DFT results

compound & case & method & Wiberg bond index of the Si–Si bond to the leaving group & intrinsic atomic orbital (IAO) charge on the Si center [e] & net atomic charge of the leaving Si from IAO population analysis [e] \\
\hline
the intermediate in the aqueous oxidation of the Si-Si bond of Si(OH)3-Si(OH)3 (a cluster model of silicon) by peracetic acid & 3 further explicit waters, etchant at 1 mol/L, multistep oxidation; at this point: adduct & ωB97M-V/SMD//B3LYP-D4 & 0.75 & 1.43 & 1.45 \\